| Formula | Case | Theory | Remark | Result |
|---|---|---|---|---|
| amorphous SiO2 with 4.1 OH per nm² | reaction O-H* + O-SiH2Me* → (O)2SiHMe* + H2 (later ligand exchange; following O-H* + SiH3Me → O-SiH2Me* + H2; the grafted Si is bonded to one O of the surface), 1.45 nm² cell | r2SCAN+rVV10 | this method missed its lab check on barriers; one patch of a glass that a learned potential made | activation energy E_a 1.30 eV; E_b,rev referenced to the adsorbed products 2.09 eV |
| Si(100)-(2×1), with one NH2 and one H on each dimer, and every NH2 on the same side of the row | etch step (*Si)2(*SiH)Si(NH2) + HF(g) + HF(g) → (*Si)(*SiH)SiF(NH2) + *SiH + HF(g) (HF breaking the Si-Si back bond, with a second HF as the proton's relay), 1.18 nm² cell | HSE06-D3(BJ)//r2SCAN+rVV10 with a ωB97M-V cluster correction | r2SCAN+rVV10 missed its lab check on barriers; a higher saddle may lie on the way; a lower path may exist; the relay never takes the proton | activation barrier relative to the adsorbed reactants 2.26 eV; barrier height relative to the separated reactants 0.74 eV; back-reaction barrier from an intermediate 1.92 eV |
| β-Si3N4(0001) terminated with 6.0 NH2 and 6.0 NH groups per nm² | reaction N-Ti(NMe2)3* + N2H4 → N-Ti(NMe2)2(NHNH2)* + HNMe2 (co-reactant's ligand exchange; following N-H* + Ti(NMe2)4 → N-Ti(NMe2)3* + HNMe2; the grafted Ti is bonded to one NH of the surface), lateral cell size 1.50 nm² | HSE06-D3(BJ)//r2SCAN+rVV10 with a ωB97M-V cluster correction | r2SCAN+rVV10 missed its lab check on barriers | energy barrier relative to the adsorbed reactants 1.10 eV; E_TS relative to the separated reactants 0.49 eV; reverse activation barrier E_a,r with respect to the adsorbed products 0.41 eV; overall barrier E_b (biggest climb from any state to a downstream state, up to and including desorption) 1.10 eV |
| adsorbate-free Ge(100) reconstructed p(2×2) with buckled dimers | reaction AlCl3 → AlCl2* + Cl* (dissociative adsorption), lateral cell area of 1.28 nm² | RPBE//r2SCAN+rVV10 | r2SCAN+rVV10 missed its lab check on barriers; the saddle may be that of another motion | activation barrier relative to the adsorbed state 0.43 eV; transition state energy with respect to the isolated reactants -0.43 eV; reverse activation energy -0.12 eV; overall barrier height, largest energy difference between any state and a later, higher one 0.55 eV |